First-principles data

1. CaMgTl2BrCl5 (P1), under 3 GPa: PET-MAD-S 1.6 (machine-learned potential) mean atomic volume 25.4 Å³ per atom
2. Sn3C (R-3m): BEEF-vdW mean atomic volume 24.7 Å³ per atom